Task: estimate the PET-OMat-S (machine-learned potential) result for Pb2SSe (space group P4/mmm).
Answer: energy relative to the Pmn21 structure 5.21 meV/atom